Computed values

| compound | space group | case | method | remark | result |
|---|---|---|---|---|---|
| trigonal GeTi₃O₈ | P312 | -3% uniaxial strain along [0001] | PBEsol | - | lowest optical-branch frequency at the BZ center (negative for an imaginary mode) -57.75 cm⁻¹ |
| SnSi2C3 | Cm | - | PBEsol | doubtful: it includes the strain energy of another functional's geometry | E_f 0.21 eV atom⁻¹ |
| orthorhombic GeSi₂O₆ | C222 | - | PET-OMat-S (machine-learned potential) | - | atomic volume 14.9 Å3/atom |
| cubic Sr₂ZrTiO₆ | Fm3̄m | - | PBEsol | - | lowest optical-branch frequency at the BZ center (negative for an imaginary mode) -142.8 cm⁻¹; average ε∞ 5.346; orientationally averaged refractive index in the long-wavelength limit 2.312; signed birefringence (nε − nω) 0.000 |
| trigonal HgSiNAs | P3m1 | on the lattice of HgSiNP | MACE-MPA-0 (machine-learned potential) | - | C11 167.7 GPa; C12 105.1 GPa; C13 98.50 GPa; C33 210.8 GPa; C44 -20.08 GPa |
| hexagonal FeSi | P6₃/mmc | started as wurtzite | PBE | - | DOS within ~0.2 eV of EF 0.934 states/eV per atom; Fermi-surface average of vF 1.772 10⁵ m/s; max. atomic spin moment ms 0.000 μ_B; spin polarization near EF -54.24 % |
| cubic La₃InO | Pm3̄m | on the lattice of Pr3InO | PBEsol | - | mean NN distance 2.616 Å; mean distance d_avg of the 2 nearest atoms from the La site 2.416 Å |
| MgCdAlGa3O8 | R3m | - | PBEsol | - | atomic volume 10.8 Å3/atom |
| tetragonal BaPb₃Al₂Nb₂O₁₂ | I4mm | - | PBEsol | - | lowest optical-branch frequency at the BZ center (negative for an imaginary mode) -68.11 cm⁻¹ |
| monoclinic Fe₇Ni | C2/m | +2% biaxial strain in the (001) plane | PBE | - | theoretical energy band gap 0.00 eV |
| TaNb3As2P2 | Cm | +0.8% uniaxial strain along [100] | PBE | - | a-axis lattice constant 12.18 Å; lattice constant b 3.374 Å; lattice parameter c 6.848 Å; mass density 8.268 g/cm³; mean NN distance 2.565 Å; shortest Nb–neighbor distance in the first coordination shell 2.540 Å |
| trigonal TaZr₅C₄Si₂ | P3̄m1 | - | LAK | - | DOS within ~0.4 eV of EF 0.269 states/eV per atom |